HSE06 ΔSCF on r²SCAN geometries run on diamond cubic Si (Fd-3m), Al on Si's site next to interstitial O, charge +1, atom: Al with 1 O at 1.79 Å and 2 Si at 2.34 Å, part of the defect (remark: such values missed their lab check, which had only other elements; one k-point can split like atoms by about 0.3 eV) finished: core-level Al 2p binding-energy shift (relative to Al on Si's site at charge -1) = 2.48 eV